Computed values

otherwise H-covered Si(001)-2×1 with rebonded SB steps, reaction AsH2C(CH3)3(g) → AsHC(CH3)3* + H* (dissociative adsorption) at two neighbouring rebonded atoms at a step's foot (bare Si and bare Si), 4.73 nm² cell / r2SCAN+rVV10 / TS distance between the As and Si atoms that become bonded 2.36 angstrom / TS distance between the H and Si atoms that become bonded 2.24 angstrom / TS bond length of the As–H bond that is cleaved 1.59 angstrom / minimum possible magnitude of the imaginary frequency at the saddle point 95 cm⁻¹